First-principles data

According to WC, Bi2Rh [C2/m] (remark: doubtful) has a mean density of states in a window of roughly ±0.4 eV centred on EF of 0.731 states/eV per atom.
According to DFT-LDA, V₂B₃ [Cmcm] has a calculated energy gap of 0.00 eV.